Simulation summary

formula; space group; case; method; result
Hf6RuIn2; P-62m; 99Ru Mössbauer effect; r2SCAN; "Ru Mössbauer shift δ (w.r.t. Ru metal) 0.19 mm/s; Mössbauer quadrupole coupling of ruthenium 1.39 mm/s; electric field gradient (EFG) Vzz at ruthenium nuclei 18.0 ×10²¹ V/m²; Ru-site field-gradient asymmetry parameter 0.00"
FeRuRh6; P4/mmm; 99Ru Mössbauer spectrum; r2SCAN; "Ru Mössbauer shift δ (w.r.t. Ru metal) -0.08 mm/s; Mössbauer quadrupole coupling of ruthenium -0.02 mm/s; electric field gradient (EFG) Vzz at ruthenium nuclei -0.31 ×10²¹ V/m²; Ru-site field-gradient asymmetry parameter 0.39"
Sr2Ru2Ga2C; C2/m; 99Ru Mössbauer effect; r2SCAN; "Ru Mössbauer shift δ (w.r.t. Ru metal) -0.17 mm/s; Mössbauer quadrupole coupling of ruthenium 0.43 mm/s; electric field gradient (EFG) Vzz at ruthenium nuclei 5.58 ×10²¹ V/m²; Ru-site field-gradient asymmetry parameter 0.29"
UPuFeRu; F-43m; 99Ru Mössbauer effect; r2SCAN; "Ru Mössbauer shift δ (w.r.t. Ru metal) 0.00 mm/s; Mössbauer quadrupole coupling of ruthenium 0.00 mm/s"
Zr2Ti3Ru; R-3m; 99Ru Mössbauer effect; r2SCAN; "Ru Mössbauer shift δ (w.r.t. Ru metal) 0.28 mm/s; Mössbauer quadrupole coupling of ruthenium 1.19 mm/s; electric field gradient (EFG) Vzz at ruthenium nuclei 15.3 ×10²¹ V/m²; Ru-site field-gradient asymmetry parameter 0.00"
RuOF2; P21/c; 99Ru Mössbauer effect; r2SCAN; "Ru Mössbauer shift δ (w.r.t. Ru metal) -0.38 mm/s; Mössbauer quadrupole coupling of ruthenium 0.80 mm/s; electric field gradient (EFG) Vzz at ruthenium nuclei 10.3 ×10²¹ V/m²; Ru-site field-gradient asymmetry parameter 0.68"
TiRuAs; Pnma; 99Ru Mössbauer spectrum; r2SCAN; "Ru Mössbauer shift δ (w.r.t. Ru metal) -0.44 mm/s; Mössbauer quadrupole coupling of ruthenium 0.24 mm/s; electric field gradient (EFG) Vzz at ruthenium nuclei 3.14 ×10²¹ V/m²; Ru-site field-gradient asymmetry parameter 0.25"
RuAl12; Im-3; 99Ru Mössbauer spectrum; r2SCAN; "Ru Mössbauer shift δ (w.r.t. Ru metal) -0.40 mm/s; Mössbauer quadrupole coupling of ruthenium 0.00 mm/s"
AgRuF5; C2/c; 99Ru Mössbauer effect; r2SCAN; "Ru Mössbauer shift δ (w.r.t. Ru metal) -0.42 mm/s; Mössbauer quadrupole coupling of ruthenium -1.12 mm/s; electric field gradient (EFG) Vzz at ruthenium nuclei -14.5 ×10²¹ V/m²; Ru-site field-gradient asymmetry parameter 0.61"
KRuIO6; P312; 99Ru Mössbauer effect; r2SCAN; "Ru Mössbauer shift δ (w.r.t. Ru metal) -0.20 mm/s; Mössbauer quadrupole coupling of ruthenium -1.14 mm/s; electric field gradient (EFG) Vzz at ruthenium nuclei -14.7 ×10²¹ V/m²; Ru-site field-gradient asymmetry parameter 0.00"
Ru2ZnSb; Fm-3m; 99Ru Mössbauer effect; r2SCAN; "Ru Mössbauer shift δ (w.r.t. Ru metal) -0.73 mm/s; Mössbauer quadrupole coupling of ruthenium 0.00 mm/s"
Sc6Ni5Ru; Cmmm; 99Ru Mössbauer effect; r2SCAN; "Ru Mössbauer shift δ (w.r.t. Ru metal) 0.11 mm/s; Mössbauer quadrupole coupling of ruthenium -0.07 mm/s; electric field gradient (EFG) Vzz at ruthenium nuclei -0.92 ×10²¹ V/m²; Ru-site field-gradient asymmetry parameter 0.07"